{"formula": "alpha-Al2O3", "sg": "R-3c", "case": "Ge on Al's site next to La on Al's site, charge 0, spin 1/2, about C1 symmetry, nucleus: O with 3 Al at 1.84 to 1.96 Å and 1 Ge at 1.94 Å, 1.94 Å from the atom with the most spin", "xc": "PBEsol on HSE06 geometries", "remark": "this charge is never the stable one", "isotropic ¹⁷O hyperfine coupling a [MHz]": -127, "axial ¹⁷O hyperfine coupling b (A∥ = a + 2b) [MHz]": -21.8, "quadrupole coupling eQVzz/h of ¹⁷O [MHz]": 2.34, "net spin on the atom (in its Voronoi cell) [electrons]": 0.135}
{"formula": "a-SiO2 after densification", "case": "reaction Si-O + H2 → Si-H + H-O of one molecule with one Si-O bond, reaction product at one 1.65 Å bond chosen for a low-energy saddle point, where the attacked Si had 4 O neighbours and the leaving O had 2 Si, its other bond lying at 123° to this one", "xc": "r2SCAN+rVV10", "remark": "the glass is a bond-switching model", "distance from the attacked Si to the leaving O [Å]": 2.61, "distance from the attacked Si to the molecule's attacking H [Å]": 1.46, "distance from the molecule's attacking H to the transferred H [Å]": 2.50, "distance from the leaving O to the transferred H [Å]": 0.97}
{"formula": "anatase TiO2 with 1 Zn for Ti and 2 interstitial H in 16 formula units", "case": "lowest arrangement found, stress-free, space group P1", "xc": "DD-PBE0 on r2SCAN+rVV10 geometries", "remark": "not checked against measurements", "calculated band gap [eV]": 3.55}
{"formula": "gas-phase transfer of the ethyl ligand from CpRu(CO)2Et to TiCl4, yielding CpRu(CO)2Cl and Ti(C2H5)Cl3", "xc": "r2SCAN-D4//ωB97X-D3(BJ)", "remark": "not checked against measurements", "reaction enthalpy at 298 K [kJ/mol]": 72.4}
{"formula": "gaseous ZnH(OMe)", "case": "name: hydrido(methoxo)zinc", "xc": "binary-encounter-Bethe (BEB) theory on G0W0 levels//ωB97X-D3(BJ)", "remark": "not checked against measurements", "electron energy at the peak of the ionization cross section [eV]": 89}
{"formula": "first intermediate in the aqueous cleavage of the Si-C bond of SiF3-CH3 (a cluster model of a low-k organosilicate) by water", "case": "6 further explicit waters, in pure water, associative path; at this point: adduct", "xc": "ωB97M-V/SMD//B3LYP-D4", "Si-C Wiberg bond order (bond to the leaving group)": 0.80, "intrinsic atomic orbital charge on the central Si [e]": 1.92, "intrinsic atomic orbital charge on the leaving C [e]": -0.94, "Si-O Wiberg bond order (new bond)": 0.57}
{"formula": "AlH(N(CH3)3) adsorbate on the Al/Ru-terminated (110) surface of RuAl", "xc": "r2SCAN+rVV10//rev-vdW-DF2", "remark": "the same calculation in rev-vdW-DF2 missed its lab check; the slab's lower magnetic state isn't used", "formation energy (against Al(s), CH4(g), NH3(g) and H2(g)) [eV]": -0.19}
{"formula": "orthorhombic Ni1 Si1", "sg": "Pnma", "case": "random distribution of interstitial carbon, concentration of 12.0 per 100 lattice sites, starting from the MLIP-selected site", "xc": "PBEsol", "remark": "the interstitials may not be on their most stable site; the lattice partly rebuilt itself on relaxing; a cell changed shape, which a film might not allow", "change in energy per interstitial (if begun instead on the site that a DFT search chose) [eV]": -0.04}
{"formula": "C", "sg": "Fd-3m", "case": "O on C's site next to a vacancy of C, net spin 3 μB at charge -1 and 2 μB at charge -2", "xc": "DD-r2SCAN", "remark": "the spin is unsure; a lower electronic state was found; such values missed their lab check", "relaxation energy (charge -1, from the geometry of charge -2) [eV]": 0.28, "Huang Rhys factor (charge -1, from the geometry of charge -2)": 4.0, "effective phonon energy (charge -1, along the -1/-2 configuration coordinate) [meV]": 69, "relaxation energy (charge -2, from the geometry of charge -1) [eV]": 0.27, "Huang Rhys factor (charge -2, from the geometry of charge -1)": 3.9, "effective phonon energy (charge -2, along the -1/-2 configuration coordinate) [meV]": 68}
{"formula": "amorphous In-Ga-Zn oxide (In:Ga:Zn = 2:1:2)", "case": "O atom (of a hydroxyl; neighbours In at 2.07 Å (which has 6 O), In at 2.17 Å (5 O); H at 0.979 Å; 0.98 Å from the defect) at interstitial H (charge +1; as a hydroxyl; nearest metals In at 2.5 Å, In at 2.5 Å, In at 2.7 Å, Zn at 3.0 Å and In at 3.3 Å)", "xc": "LAK with a full core hole on r2SCAN geometries", "remark": "such values missed their lab check; a learned potential made the glass", "shift of the onset of the O K-edge absorption (relative to the same atom without the defect) [eV]": 1.89, "shift of the centroid of the O K-edge absorption (relative to the same atom without the defect) [eV]": 0.95}
{"formula": "splitting of surface-bound Mo(NH)I3 into surface-bound MoNI3 and one hydrogen adatom on the (001) face of beta-Mo2N terminated by molybdenum and nitrogen", "xc": "rev-vdW-DF2", "remark": "this method missed its lab check; the program warned about an electronic state; further bonds break past the saddle", "activation barrier from the adsorbed reactant [eV]": 1.02}
{"formula": "ZrCl4 + (CH3)3CNH2 → Zr((CH3)3CNH)Cl3 + HCl (protonolysis, gas phase)", "xc": "ωB97M-V//ωB97X-D3(BJ)", "remark": "this method missed its lab check on transition metals' reaction enthalpies", "reaction enthalpy at 298 K [kJ/mol]": 57.4, "Gibbs energy of reaction at 100 °C and 1 bar [kJ/mol]": 62.4, "Gibbs energy of reaction at 200 °C and 1 bar [kJ/mol]": 64.3, "Gibbs energy of reaction at 300 °C and 1 bar [kJ/mol]": 66.3, "Gibbs energy of reaction at 400 °C and 1 bar [kJ/mol]": 68.2}
{"formula": "cubic Al1 Os1", "sg": "Pm-3m", "xc": "PBEsol on rescaled r2SCAN geometries", "remark": "not checked against measurements", "bulk ballistic conductance per area at 300 K (along [001]) [×10¹⁵ S/m²]": 1.27}
{"formula": "Gd-doped m-HfO2 (P21/c), 6.25 cat% Gd, with 1.56% compensating O vacancies", "case": "on a (111) polar-phase template at -2% epitaxial strain, in its own energetically favored orientation, one Hf30Gd2O63 quasirandom configuration", "xc": "r2SCAN", "remark": "not checked against measurements; the monoclinic phase is strongly distorted", "energy relative to the polar Pca21 film [meV per formula unit]": -11.1}
{"formula": "B4 ZnO", "case": "Ag–Li defect pair (Ag(Zn)–Li(i)), Q = +1, S = 1/2, point group ~Cs", "xc": "r2SCAN on HSE06 geometries", "net spin on all the Ag atoms [electrons]": 0.33, "net spin on all the Li atoms [electrons]": 0.00, "net spin on all the O atoms [electrons]": 0.61, "net spin on all the Zn atoms [electrons]": 0.07}
{"formula": "the gas-phase oxygen transfer Ir(CH2CHCH2)(CO)3 + N2O → IrO(CH2CHCH2)(CO)3 + N2", "xc": "ωB97X-D3(BJ)", "remark": "a species has a lower, rearranged form", "Ir-O distance (new bond in the first product) [Å]": 1.83, "Ir-O Mayer bond order (new bond in the first product)": 1.37, "Hirshfeld charge on the Ir in the first product [e]": 0.20}
{"formula": "hexagonal Al1 N1 Ti2", "sg": "P63/mmc", "case": "MAX phase, uniaxial tension along [10-10], all other stress components relaxed", "xc": "r2SCAN", "true tensile stress (at 1% tensile strain) [GPa]": 2.96, "true tensile stress (at 2.5% tensile strain) [GPa]": 7.10, "true tensile stress (at 5% tensile strain) [GPa]": 13.0, "true tensile stress (at 7.5% tensile strain) [GPa]": 17.5, "true tensile stress (at 10% tensile strain) [GPa]": 20.7, "true tensile stress (at 12.5% tensile strain) [GPa]": 22.9}
{"formula": "amorphous phase of In-Ga-Zn-O with 2:3:1 cation stoichiometry", "case": "In atom (with a share of the trapped electrons; neighbours O at 2.09, 2.16, 2.27 and 2.50 Å; nearest metal In at 2.92 Å; 1.61 Å from the defect) at an O vacancy holding one H (charge -1; as H on metal; the missing O was bonded to 2 In and 2 Ga; nearest metals In at 1.6 Å, In at 2.1 Å, Ga at 2.2 Å, Ga at 2.3 Å and Zn at 3.4 Å)", "xc": "r2SCAN ΔSCF", "remark": "not checked against measurements; a learned potential made the glass; metals trap two of the electrons, and in HSE06 such forms are almost never as stable as charge +1; without the cell's charged background, about 0.2 eV higher per unit of positive charge", "core-level In 3d binding-energy shift (relative to its element's mean in the defect-free film) [eV]": -0.28}
{"formula": "amorphous indium zinc oxide with an atomic In:Zn ratio of 5:1", "case": "O atom (bonded to 4 In; 2.73 Å from the defect) at an O vacancy (charge +2; the missing O was bonded to 4 In; nearest metals In at 2.4 Å, In at 2.4 Å, In at 2.5 Å, In at 2.6 Å and Zn at 3.7 Å)", "xc": "r2SCAN", "remark": "such values missed their lab check; a learned potential made the glass", "quadrupole coupling C_Q of ¹⁷O [MHz]": -2.32, "field-gradient asymmetry η": 0.83}
{"formula": "amorphous indium zinc oxide with an atomic In:Zn ratio of 1:5", "case": "O atom (bonded to 1 In and 3 Zn at 1.91 to 2.23 Å), defect-free, melt-quenched sample 4", "xc": "r2SCAN with semicore states", "remark": "such values missed their lab check; a learned potential made the glass", "quadrupole coupling C_Q of ¹⁷O [MHz]": 2.57}
{"formula": "gaseous ScCl2(NMe2)", "case": "name: dichloro(dimethylamido)scandium", "xc": "binary-encounter-Bethe (BEB) theory on G0W0 levels//ωB97X-D3(BJ)", "remark": "not checked against measurements", "peak total electron-impact ionization cross section [Å²]": 19.0, "electron energy at the peak of the ionization cross section [eV]": 72}
{"formula": "an As vacancy near the interface of Al2O3 on In0.5Ga0.5As(110)", "case": "9.1 Å into the In0.5Ga0.5As from interface 2, the lower (110) face of In0.5Ga0.5As against Al2O3, at a site bonded to 2 Ga + 2 In", "xc": "r2SCAN", "remark": "one site in one model; the same calculation in HSE06 missed its lab check", "effective correlation energy U (charge +2) [eV]": -0.48, "effective correlation energy U (charge +1) [eV]": 1.26, "effective correlation energy U (charge 0) [eV]": -0.24, "effective correlation energy U (charge -1) [eV]": 0.61}
{"formula": "hydroxylated rutile SnO2(110) with 4.7 terminal and 4.7 bridging OH per nm²", "case": "C atom (in C2F3O2; bonded to 3 F and C) of the adsorbed product of the step OH* + CF3COOH → O2CCF3* + H2O, coverage 0.78 × 10¹⁴ cm⁻²", "xc": "r2SCAN ΔSCF on r2SCAN+rVV10 geometries", "remark": "not checked against measurements; the product may have lower forms", "core-level C 1s binding-energy shift (relative to C bonded to 3 F and C in gaseous CF3COOH) [eV]": -1.89, "initial-state part of the C 1s shift (relative to C bonded to 3 F and C in gaseous CF3COOH) [eV]": -0.68, "final-state (screening) part of the C 1s shift (relative to C bonded to 3 F and C in gaseous CF3COOH) [eV]": -1.21}
{"formula": "the reaction tmm* → CH2C(CH)CH2* + H* on Hf/N-terminated HfN(100)", "case": "tmm: trimethylenemethane", "xc": "harmonic transition-state theory on rev-vdW-DF2", "remark": "this method missed its lab check on barriers", "log10 of the forward rate constant in s⁻¹ (200 °C)": -2.3, "log10 of the forward rate constant in s⁻¹ (300 °C)": 0.4, "log10 of the forward rate constant in s⁻¹ (400 °C)": 2.2, "log10 of the backward rate constant in s⁻¹ (300 °C, per site at unit coverages)": 6.3}
{"formula": "anatase (TiO2)", "case": "substitutional Co on the Ti site, charge +1, spin 1, about Cs symmetry, nucleus: Ti with 6 O at 1.93 to 1.97 Å, 3.72 Å from the atom with the most spin", "xc": "PBEsol on HSE06 geometries", "remark": "hardly checked against measurements for such a metal; a lower, rearranged state exists; another electronic state than HSE06's", "isotropic ⁴⁷Ti hyperfine coupling a [MHz]": -0.84, "axial ⁴⁷Ti hyperfine coupling b (A∥ = a + 2b) [MHz]": -0.30}
{"formula": "gaseous Mo(CO)5(py)", "case": "name: pentacarbonyl(pyridine)molybdenum", "xc": "ωB97M-V//ωB97X-D3(BJ)", "remark": "not checked against measurements; far from the other functionals", "vertical ionization energy [eV]": 7.19, "adiabatic ionization energy [eV]": 6.84}
{"formula": "hexagonal C2 Si1 Ti3", "sg": "P63/mmc", "case": "Nb diffusion via vacancies, substitutional on the Si site, paired with V_Si", "xc": "optB86b-vdW on r2SCAN geometries", "remark": "not checked against measurements; activation energies built on it missed their lab check", "migration barrier (within the (001) plane) [eV]": 0.99, "top of the highest hop in which the guest moves (above the lowest guest-vacancy pair) [eV]": 0.99}
{"formula": "amorphous gallium zinc oxide with an atomic Ga:Zn ratio of 1:1", "case": "O atom (neighbours Ga at 1.85 Å (which has 5 O), Ga at 1.97 Å (5 O), Zn at 2.00 Å (5 O)), quenched sample no. 5, free of defects, convolved with a 1 eV broadening function, energies calibrated on the observed peak of ZnO", "xc": "r2SCAN with half a core hole", "remark": "such values missed their lab check; a learned potential made the glass", "onset of the O K-edge absorption (where the cross-section reaches 0.25 Mb) [eV]": 531.78, "centroid of the O K-edge absorption (over 528 to 548 eV) [eV]": 539.25, "peak energy of the O K-edge absorption (1st of 4 peaks) [eV]": 534.0, "peak energy of the O K-edge absorption (2nd of 4 peaks) [eV]": 538.7, "peak energy of the O K-edge absorption (3rd of 4 peaks) [eV]": 540.2, "peak energy of the O K-edge absorption (4th of 4 peaks) [eV]": 542.0}
{"formula": "amorphous Ga-Zn oxide (Ga:Zn = 5:1)", "case": "O atom (bonded to 2 Ga and 1 Zn; 1.61 Å from the defect) at an O vacancy (charge +2; the missing O was bonded to 3 Ga; nearest metals Ga at 1.5 Å, Ga at 2.0 Å, Ga at 2.8 Å, Ga at 3.0 Å and Ga at 3.4 Å)", "xc": "r2SCAN", "remark": "not checked against measurements; a learned potential made the glass; without the cell's charged background, about 0.2 eV higher per unit of positive charge; with the core hole its sign may differ", "initial-state O 1s binding-energy shift (relative to its element's mean in the defect-free film) [eV]": -0.43, "initial-state O 1s binding-energy shift (relative to the same atom without the defect) [eV]": 0.00}
{"formula": "the reaction Co(CH3CH(CH2)NC(CH3)NCH(CH3)CH3)* → Co* + CH3CH(CH2)NC(CH3)NCH(CH3)CH3* on Al/Co-terminated CoAl(110)", "xc": "harmonic transition-state theory on RPBE//rev-vdW-DF2", "remark": "the program warned about an electronic state; the barrier may be far too high, as the path may not begin at the reactant's lowest pose", "log10 of the forward rate constant in s⁻¹ (200 °C)": -0.3, "log10 of the forward rate constant in s⁻¹ (300 °C)": 2.0, "log10 of the forward rate constant in s⁻¹ (400 °C)": 3.6}
{"formula": "m-HfO2(-111) (hydroxylated, terminal OH 2.3/nm², bridging OH 2.3/nm²)", "case": "ordered monolayer of the silanetriol C4H12O3Si (O-H* + R-Si(OH)3 → O-Si(OH)2R* + H2O, R = butyl)", "xc": "BEEF-vdW on rev-vdW-DF2 geometries", "remark": "this kind of calculation missed its lab check; the silanes aren't cross-linked; at one density or more, protons moved, so the layer isn't quite the equation's product; at one density or more, includes a rearrangement of the surface", "packing density with the lowest energy per molecule (out of 2.29 and 4.58) [molecules/nm²]": 2.29}
{"formula": "amorphous Y2Si2O7", "case": "one N2 molecule, at one cell's lowest site, centred 2.6 Å from the nearest atom of the undisturbed glass, closest contact N to O 2.52 Å, at rest", "xc": "r2SCAN+rVV10", "remark": "a learned potential made the glass", "Bader charge of the molecule [e]": -0.07, "bond length in the molecule [Å]": 1.114, "largest displacement of an atom of the glass [Å]": 0.19, "strain energy of the glass [eV]": 0.13}